r2SCAN+U+rVV10 predicts that a (110) slab of β-silver molybdate has an ionization energy of 6.23 eV. r2SCAN+rVV10 gives a (001) slab of scheelite-type barium tungstate in I41/a an ionization energy of 7.19 eV. r²SCAN gives a (210) slab of orthorhombic ZnLa2O4 in Pnma an ionization energy of 4.94 eV. r²SCAN gives a (001) slab of orthorhombic AgYSe2 in P212121 an ionization energy of 6.04 eV. r²SCAN gives the (001) surface of Al2SiTe in C2/m an ionization energy of 4.51 eV. r2SCAN+rVV10 predicts that a (0001) slab of rhombohedral Sb2SiTe4 in R-3m has an ionization energy of 4.82 eV. LDA gives a (0001) slab of ilmenite sodium niobate an ionization energy of 5.68 eV. r2SCAN+rVV10 predicts that a (110) slab of chalcopyrite cadmium tin phosphide has an ionization energy of 5.49 eV. r2SCAN+rVV10 predicts that a (011) slab of monoclinic MgCa2TeO6 in P21/c has an ionization energy of 5.11 eV. r2SCAN+rVV10 predicts that a (10-1) slab of monoclinic TiSi2O6 in C2/c has an ionization energy of 7.14 eV. r²SCAN gives a (10-11) slab of rhombohedral ScLa15Ba8O32 in R-3m an ionization energy of 4.01 eV. r²SCAN gives a (101) slab of orthorhombic lanthanum borate (LaBO3) in Pnma an ionization energy of 5.70 eV.